Computed values

1. hydroxylated monoclinic ZrO2(-111), with 2.3 terminal OH, 2.3 bridging OH and 2.3 H2O per nm², etch step *Zr + *OH + HF(g) + HF(g) → *Zr-F + HF(g) + H2O(g) (HF turning OH into H2O, with a second HF as the proton's relay), 1.33 nm² cell: r²SCAN+rVV10 zero-point energy correction to the co-adsorption energy of the two reactant molecules 0.12 eV, ΔZPE of reaction (isolated reactants to isolated products) 0.01 eV
2. ZrN (space group Fm3̄m, cubic), Br diffusing interstitially, stable configuration: substitutional Br on the N sublattice plus the ejected N atom: r²SCAN (remark: not checked against measurements; the small cell strains the interstitial, raising its energy; the small cell strains the saddle, raising its energy) classical energy barrier to three-dimensional migration (no ZPE) 2.81 eV, zero-point-corrected energy barrier to three-dimensional migration 2.80 eV
3. B on Ta's site in amorphous Ta39Al14N47, mean over sites: RPBE on r²SCAN geometries (remark: not checked against measurements; a learned potential made the glass; some hops don't start from their lowest state; sites were chosen for an easy hop of the host's atom) hopping barrier to a neighbouring vacant Ta site 0.78 eV
4. solid Hf(C11H20N3)(iPr-guan)(NMe2)2 (C11H20N3 has SMILES CC(C)(C)n1ccn(C(C)(C)C)c1=[N-]), molecular crystal, space group P212121, 4 formula units per primitive cell, hypothetical packing copied from the Ti analogue: PBE0-D4//rev-vdW-DF2 (remark: the same calculation in rev-vdW-DF2 missed its lab check on differences between like compounds) static sublimation energy without vibrational contributions 118.8 kJ/mol, subl. enthalpy (298 K, ΔE_static − 2RT approximation) 113.8 kJ/mol, D4 London dispersion contribution to the sublimation energy (no vibrations) 141.8 kJ/mol
5. wurtzite AlN (space group P63mc), Be on Al's site next to a vacancy of N, net spin 1 μB at charge +1 and 0 μB at charge 0: r²SCAN + one-dimensional multiphonon theory with HSE06 coupling (remark: from an extrapolated curve; such values missed their lab check badly, and real capture can be far faster) hole capture cross-section σp at 300 K via direct multiphonon emission, defect charge q = 0 before capture 3e-16 cm²
6. reaction HfH(cyclo[CCHCHCHCH])Cp(NH)* → HfH(cyclo[CCHCHCHCH])(Cp)* + NH* on Hf/N-terminated HfN(100): harmonic transition-state theory on rev-vdW-DF2 (remark: this method missed its lab check on barriers) log10 k_fwd (s⁻¹) at 200 °C -4.3, log10 k_fwd (s⁻¹) at 300 °C -1.3, log10 k_fwd (s⁻¹) at 400 °C 0.7, log10 of the reverse rate constant in s⁻¹ at 300 °C, per site at unit coverages 12.9
7. entrance-channel complex of the gas-phase WH₃(O)Cl + BH₃ → WH₄(O) + BH₂Cl exchange reaction, S = 0: r²SCAN-D4//ωB97X-D3(BJ) (ωB97X-V for some structures) (remark: not checked against measurements) relative enthalpy ΔH at 298 K (isolated reactants taken as zero) -145.4 kJ/mol
8. CuAu-ordered Ga₀.₅Al₀.₅As (space group P4̄m2, tetragonal), substitutional K impurity at the Ga site, ordered alloy: HSE (remark: this charge state isn't settled) nearest-neighbour K–As distance, charge state +2 2.94 Å, off-center distance of the K dopant, charge state +2 0.95 Å, nearest-neighbour K–As distance, charge state 0 2.86 Å, off-center distance of the K dopant, charge state 0 1.04 Å, nearest-neighbour K–As distance, charge state -1 2.87 Å, off-center distance of the K dopant, charge state -1 0.93 Å
9. gaseous Pt(C2H4)(CO)2, name: dicarbonyl(ethylene)platinum: binary-encounter-Bethe (BEB) theory on G0W0 levels//ωB97X-D3(BJ) (remark: not checked against measurements) total electron ionization (EI) cross-section maximum 18.6 Å², electron kinetic energy at the ionisation cross-section peak (E_peak) 79 eV
10. LaF₃ (0001) surface, ligand transfer F* + MoO2Cl2 → Cl* + MoO2FCl, which hands Cl to a top La atom (originally bonded to 9 F), in-plane supercell area: 1.33 nm2: HSE06-D3(BJ)//r²SCAN+rVV10 (remark: not checked against measurements; other bonds change too) ΔE from the most strongly bound state found to the isolated products 1.43 eV
11. amorphous In-Zn mixed oxide with a molar In-to-Zn ratio of 1:5, O atom (neighbours Zn at 1.95 Å (which has 4 O), Zn at 1.96 Å (5 O), Zn at 1.99 Å (4 O), In at 2.15 Å (4 O); 3.33 Å from the defect) at an O vacancy holding one H (charge 0; as H on metal; the missing O was bonded to 2 In and 1 Zn; nearest metals Zn at 2.0 Å, In at 2.1 Å, In at 2.6 Å, Zn at 2.8 Å and Zn at 3.0 Å): LAK on r²SCAN geometries (remark: not checked against measurements; a learned potential made the glass; it may ionize in a larger cell; this form is never the stable one in HSE06) ¹⁷O a_iso -26.9 MHz, principal ¹⁷O HFCC (smallest in magnitude) -19.9 MHz, intermediate-magnitude principal component of the oxygen-17 hyperfine interaction -20.1 MHz, ¹⁷O hyperfine coupling Azz (largest-magnitude principal value) -40.6 MHz
12. reaction TiBr₄* → TiBr₃* + Br* on Al-terminated Al₃Ti(110) precovered with 5.7 C₂H₅ per nm², periodic surface cell of 1.4 square nanometres: harmonic transition-state theory on r²SCAN+rVV10//rev-vdW-DF2 (remark: the same calculation in rev-vdW-DF2 missed its lab check on clean surfaces' barriers; the barrier may be too high, as the path starts above the reactants' lowest state; the program warned about an electronic state; the layer rearranges into a higher form than its reference, and a lower one may exist; only an estimate, as no saddle converged; may be too fast, as any rise to the separated fragments isn't counted) log10 k_fwd (s⁻¹) at 200 °C 3.8, log10 k_fwd (s⁻¹) at 300 °C 5.3, log10 k_fwd (s⁻¹) at 400 °C 6.4, log10(reaction probability per collision from the gas) at 300 °C, site blocking by the layer ignored -8.1
13. amorphous SiO₂ surface with OH at an areal density of 4.1 nm⁻², C atom (in C2H7O3Si; bonded to 3 H and O; one of 2 alike) of the adsorbed product of the step O-Si(OMe)3* + H2O → O-Si(OH)(OMe)2* + MeOH (earlier: Si(OMe)4 binds at O-H and loses OMe as MeOH), coverage = 0.69/nm2: HSE06 ΔSCF on r²SCAN+rVV10 geometries (remark: its lab check passed, but had no case like this; one small patch, and a learned potential made the glass; the surface is metastable, as it has a lower form; the product may have lower forms) C 1s core ionization energy (relative to the vacuum level of the surface with no adsorbate, calibrated using one experimental peak) 292.20 eV
14. excess Ge atom in non-crystalline Ta₂O₅, in the 0 charge state, mean over the most stable site of each cell: DD-PBE0 on r²SCAN geometries (remark: not checked against measurements; a learned potential made the glass; the glass settled further in some cells) incorporation energy relative to an isolated Ge atom -1.51 eV
15. Cd (space group P6₃/mmc, hexagonal), cleavage along the (0001) plane, cut across the 2.90 Å interlayer gap: r²SCAN unrelaxed separation energy at an opening displacement of 1.05 Å 0.267 J/m2, unrelaxed separation energy at an opening displacement of 1.4 Å 0.356 J/m2, unrelaxed separation energy at an opening displacement of 1.9 Å 0.446 J/m2, unrelaxed separation energy at an opening displacement of 2.6 Å 0.516 J/m2, unrelaxed separation energy at an opening displacement of 3.6 Å 0.553 J/m2, unrelaxed W_sep at large separation 0.566 J/m2
16. gaseous AlCl2(NEt2), name: dichloro(diethylamido)aluminium: CCSD(T)//ωB97X-D3(BJ) (remark: not checked against measurements) adiabatic ionization potential 8.23 eV, AEA 0.69 eV, VDE of the anion 1.80 eV
17. Mg3CdTe4 (space group P-43m), Co on Mg's site, an ordered alloy: HSE nearest-neighbour Co–Te distance, charge state 0 2.66 Å, off-center distance of the Co dopant, charge state 0 0.01 Å, nearest-neighbour Co–Te distance, charge state -1 2.63 Å, off-center distance of the Co dopant, charge state -1 0.14 Å
18. entrance-channel complex of the gas-phase WO(CH₃)₂F₂ + Al(CH₃)₃ → WO(CH₃)₃F + Al(CH₃)₂F exchange reaction, S = 0: PBE0-D3(BJ)//ωB97X-D3(BJ) (remark: not checked against measurements) relative enthalpy ΔH at 298 K (isolated reactants taken as zero) -55.2 kJ/mol
19. W (space group Pm3̄n, cubic), manganese impurity atoms dissolved: r²SCAN (remark: this method missed its lab check on differences between solutes) Q_vac (equilibrium, from the most stable site) 6.69 eV
20. C (space group Fd-3m), W on C's site, net spin 2 μB at charge 0 and 1 μB at charge -1: HISS mass-weighted displacement ΔQ between charge states 0 and -1 0.18 amu^½ Å, maximum ionic displacement between the 0 and -1 charge states 0.01 Å
21. gas-phase dissociative ionization e⁻ + YH(tBu)2 → YH(tBu) + tBu⁺ + 2 e⁻: B2GP-PLYP-D3(BJ)//ωB97X-D3(BJ) (remark: not checked against measurements) thermodynamic threshold (T = 0 K) 9.23 eV
22. amorphous In-Zn mixed oxide with a molar In-to-Zn ratio of 5:1, O atom (bonded to 4 In; 2.73 Å from the defect) at an O vacancy (charge +2; the missing O was bonded to 4 In; nearest metals In at 2.4 Å, In at 2.4 Å, In at 2.5 Å, In at 2.6 Å and Zn at 3.7 Å): HSE06 on r²SCAN geometries (remark: such values missed their lab check; a learned potential made the glass) C_Q(¹⁷O) -2.46 MHz
23. bare Ir(111), gain peak (mostly the Si-H stretch of SiH bonded to three Ir) in the infrared difference spectrum (after less before, reacting groups only, field normal to the surface, 20 cm-1 line width) of the step SiH3* → SiH2* + H* (earlier: SiH4 dissociates at its bond to H), 1.0 nm² cell: r²SCAN+rVV10 (remark: not checked against measurements; one H had left the Si atom beforehand, which the equation doesn't show; the product may have lower forms) IR intensity gain per cell, expressed as a single line of equal peak height 29 km/mol
24. an extra O atom in amorphous TaB2, mean over cells, without zero-point energy: RPBE on rescaled r²SCAN geometries (remark: not checked against measurements; a most stable site has a host atom moved to another place, and a lower one may have been missed; a learned potential made the glass) energy of solution per solute atom at the most favorable site with respect to gas-phase triplet O₂ -1.88 eV